* CH₃Cl/Rh(211) adsorption system: optB88-vdW//rev-vdW-DF2 (remark: the same calculation in rev-vdW-DF2 missed its lab check) adsorption energy E_ads (negative = bound) -0.87 eV, E_f [CH₄(g)/HCl(g)/H₂(g) reference] -0.05 eV
* C₂H₆ adsorbed on NH₂/NH₃-terminated AlN(0001), 3 NH₂ and 1 NH₃ per 4 top Al atoms, molecular adsorption, coverage 1.00 nm⁻²: HSE06-D3//r²SCAN+rVV10 (remark: not checked against measurements; the slab has an unscreened polarization field) adsorption energy (negative if bound) -0.22 eV